Y4RhIr in C2/c
functional: r²SCAN
mean Bader basin volume (Y): 19.9 Å³
mean Bader basin volume (Rh): 30.7 Å³
mean Bader basin volume (Ir): 41.0 Å³